DFT results

* cubic CaCl2 (Fm-3m), +1% (001) biaxial strain: PBEsol (remark: without LO-TO splitting) top optical phonon 197 cm⁻¹
* Ta3NbCo8 (R3m), +3% biaxial strain in the (0001) plane: PBE calculated band gap 0.00 eV
* CsCoCl3 (R-3m): WC (remark: not the ground state) net moment 0.60 μB per atom
* tetragonal Ba4Co6WO16 (I-4m2): r2SCAN net moment 0.52 μB per atom
* Bi2InSbTe6, two-dimensional crystal: PBE+D4 mean electron mass 0.32 electron masses
* hexagonal Pt6Ge2Si (P-6): PBE volume 15.6 Å³ per atom
* tetragonal Rb2KTaO8 (I-42m): r2SCAN (remark: doubtful) hole mass (harmonic mean over directions) 4.296 m_e
* tetragonal CdZnO2 (P-4m2): PET-MAD-S 1.6 (machine-learned potential) lowest optical phonon at the zone centre (negative if imaginary) 100.5 cm⁻¹